NbCo3 (space group Pmmn), (100) surface, 8.2 Å film by GGA-PBEsol (remark: doubtful) => density of states within about 0.2 eV of the Fermi energy 0.992 states/eV per atom, DOS spin polarization near E$_{F}$ -55.06 %
ScCaSe$_{2}$ (space group P4/mmm, No. 123) by HSE => theoretical energy band gap 0.00 eV